Compound; Space group; System; Method; Remark; Surface formation energy [J/m^2]
Gd2IrHg; P4/mmm; (103) surface; r2SCAN+rVV10; perhaps lowered by a distortion; 1.20
monoclinic Bi₃SbS₆(102̄); P2₁/m, No. 11; -; r2SCAN+rVV10; -; 0.30
rhombohedral NaSr₃RuO₆ (sodium strontium ruthenium oxide); R3̄c, No. 167; (112̄0) facet; r2SCAN meta-GGA; -; 1.01
triclinic Hf₁₅SiO₃₂(011); P1, No. 1; -; r2SCAN meta-GGA; -; 1.27
cubic Na₂LiAlH₆ (sodium lithium aluminum hydride); Fm3̄m, No. 225; (111) facet; r2SCAN meta-GGA; -; 0.49
orthorhombic Co₃In₂Sn₂ intermetallic; Immm, No. 71; (101) facet; r2SCAN meta-GGA; -; 0.97
monoclinic Al(SeH)Se(001); Pm, No. 6; -; r2SCAN meta-GGA; -; 0.09
tetragonal Cu₃Ag intermetallic; P4/nmm, No. 129; (001) facet; r2SCAN meta-GGA; -; 0.98